DFT results

substitutional In on an Hf site near the amorphous HfO₂/amorphous In₂O₃ interface (a-HfO₂ side, 1.3 Å from interface 1, site with 6 O nearest neighbors) was studied in r2SCAN meta-GGA (remark: one site in one model; a metastable level in HSE06; not converged with the cell's size; the same calculation in HSE06 missed its lab check), where its transition level above valence band of amorphous In2O3 (0/-1) equals 0.42 eV.